Simulation summary

Calculations on substitutional silicon on the sulfur site in 2H-WS2 (substitution level 1/16) with BEEF-vdW (remark: doubtful: the moment doesn't fit the electron count, so bands are partly filled on this k-mesh) yield a calculated HOMO-LUMO energy gap ΔE_HL of 0.000 eV.

Calculations on the (110) surface of TiRhCoSn (F-43m) (6.5 Å film) with DFT (LDA) (remark: not the ground state) yield an average DOS within approximately ±0.2 eV of the Fermi level of 0.638 states/eV per atom.

With optB88-vdW, we obtain for the (010) surface of Mo6TaTi2 (No. 12) (6.6 Å thin film) an average DOS within approximately ±0.2 eV of the Fermi level of 1.203 states/eV per atom.

With DFT (r2SCAN), we obtain for a neutral nickel vacancy defect (site 2 of 3) in Ni4MnCa2As3 (No. 115) (30 atoms per supercell, pure elements as reference) (remark: not the ground state) an energy of formation of 0.56 eV.

Calculations on Ta substituting for Mo in Mo3Ir (Pm-3n) (16.7% Ta) with DFT-PBEsol yield an average DOS within approximately ±0.4 eV of the Fermi level of 1.042 states/eV per atom.

Calculations on a neutral hydrogen interstitial in Na3POS3 (No. 36) (32 atoms/cell) with evGW@r2SCAN (remark: doubtful) yield a calculated largest gap near E_F of 2.900 eV.

Calculations on V2Pd3S8 (No. 164) with PET-MAD-S 1.6+D3(BJ) (machine-learned potential) (remark: doubtful: it relaxed to a cell whose proportions differ from the given one's by over 8%) yield a V/N of 21.5 Å^3/atom.

Calculations on a sheet of PdSeO3 (C2/m) (2 layers) with hybrid DFT (HSE06) yield a conduction-band effective mass of 0.88 m0.